Compound & Space group & Case & Functional & Density of states within about 0.2 eV of the Fermi energy [states/eV per atom] \\
\hline
NbTiSi$_4$ & C2/m, monoclinic & - & hybrid DFT (HSE06) & 0.379 \\
Cu$_2$HfP$_2$ & P$\bar{3}$m1, trigonal & pressure: 2 GPa & DFT (r2SCAN) & 0.106 \\